α-alane (aluminum hydride) by DFT-r2SCAN → E(VB) − E(VB−1) 0.20 eV
Mg4P6N12Te (I-43m) by DFT-r2SCAN → E(VB) − E(VB−1) 0.00 eV
NdTb3S6 (P21/m) by DFT-r2SCAN → E(VB) − E(VB−1) 0.34 eV
Na5SrTaP4 (Cc) by DFT-r2SCAN → E(VB) − E(VB−1) 0.00 eV
SrYScTe4 (P2/m) by r²SCAN+rVV10 → E(VB) − E(VB−1) 0.04 eV
CsZnGaF6 (Imma) by DFT-r2SCAN → E(VB) − E(VB−1) 0.69 eV
PdPt3S8 (R-3m) by r²SCAN+rVV10 → E(VB) − E(VB−1) 0.23 eV
C9H14N2O2 (P-1) by r²SCAN+rVV10 → E(VB) − E(VB−1) 0.16 eV
TlCaBiCl6 (P-31c) by r²SCAN+rVV10 → E(VB) − E(VB−1) 0.16 eV
C10H28Cl4N4O4 (P-1) by r²SCAN+rVV10 → E(VB) − E(VB−1) 0.01 eV
CuNbO3 (R-3c) by DFT-r2SCAN → E(VB) − E(VB−1) 0.01 eV
Cs6H3Br2Cl (C2/m) by r²SCAN+rVV10 → E(VB) − E(VB−1) 0.00 eV
RbPaBi2 (R-3m) by r²SCAN+rVV10 → E(VB) − E(VB−1) 0.00 eV
Li6O(AsO4)I (F-43m) by DFT-r2SCAN → E(VB) − E(VB−1) 0.00 eV
Al11O15N (P1) by DFT-r2SCAN → E(VB) − E(VB−1) 0.07 eV
LiN3 (C2/m) by DFT-r2SCAN → E(VB) − E(VB−1) 0.13 eV
KNaGe2Cl6 (C2/c) by r²SCAN+rVV10 → E(VB) − E(VB−1) 0.00 eV
SrBi2Te4 (Cmcm) by r²SCAN+rVV10 → E(VB) − E(VB−1) 0.06 eV
(N2H6)(AsF3)F2 (Ama2) by r²SCAN+rVV10 → E(VB) − E(VB−1) 0.10 eV
langasite-type CTGS by DFT-r2SCAN → E(VB) − E(VB−1) 0.00 eV
CaBiO2F (P21/m) by DFT-r2SCAN → E(VB) − E(VB−1) 0.64 eV
AgInO(SO4) (C2/c) by DFT-r2SCAN → E(VB) − E(VB−1) 0.00 eV
BaAg6Te4 (Cm) by r²SCAN+rVV10 → E(VB) − E(VB−1) 0.21 eV
C17H13NO (P-1) by r²SCAN+rVV10 → E(VB) − E(VB−1) 0.12 eV
C20H8N2S4 (P21) by r²SCAN+rVV10 → E(VB) − E(VB−1) 0.00 eV
ordered Ba0.5Ca0.5Te (R3m) by r²SCAN+rVV10 → E(VB) − E(VB−1) 0.24 eV
SrHgZn2F8 (I-4) by DFT-r2SCAN → E(VB) − E(VB−1) 0.07 eV
C2H8NCl (P21/m) by r²SCAN+rVV10 → E(VB) − E(VB−1) 0.00 eV
SmBiO4 (C2/c) by DFT-r2SCAN → E(VB) − E(VB−1) 0.10 eV
C14H12N4PbS2 (Pc) by r²SCAN+rVV10 → E(VB) − E(VB−1) 0.00 eV
Ca5Bi3H (P63/mcm) by r²SCAN+rVV10 → E(VB) − E(VB−1) 1.75 eV
In2WO6 (P42/mnm) by DFT-r2SCAN → E(VB) − E(VB−1) 0.20 eV